chromium dinitride in P6₃/mmc, point defect Mgᵢ by r²SCAN (remark: may include the filling of a band, with the framework broken) → binding energy of a single interstitial Mg atom -6.37 eV
MnCo₄Ba₅O₁₄ in P2₁, point defect Mgᵢ by r2SCAN+U → binding energy of a single interstitial Mg atom 3.12 eV, insertion voltage V_ins (one Mg atom added) 1.56 V, partial atomic volume of a single added Mg atom 13.7 Å³, Mg-induced change in net cell magnetic moment (one atom added) -2 μB